HSE06 with spin-orbit coupling run on AgBiO2 (space group Pca2_1) finished: share of Rashba's pattern in the conduction edge's spins in HSE06 = 39 %, share of the conduction edge's spins on one axis in HSE06 = 99 %, overall share of the conduction edge's spins on one axis in HSE06 = 98 %, valley splitting of the valence edge in HSE06 = 0.000 meV, excess of the least direct gap over the band gap with spin-orbit coupling in HSE06 = 0.00 eV
HSE06 with spin-orbit coupling run on HgO (space group P41) finished: share of Rashba's pattern in the conduction edge's spins in HSE06 = 0.00 %, share of the conduction edge's spins on one axis in HSE06 = 89 %, overall share of the conduction edge's spins on one axis in HSE06 = 89 %, valley splitting of the valence edge in HSE06 = 0.000 meV, excess of the least direct gap over the band gap with spin-orbit coupling in HSE06 = 0.27 eV
HSE06 with spin-orbit coupling run on Sn9W4S23 (space group P3) finished: share of Rashba's pattern in the conduction edge's spins in HSE06 = 0.00 %, valley splitting of the valence edge in HSE06 = 0.000 meV, excess of the least direct gap over the band gap with spin-orbit coupling in HSE06 = 0.39 eV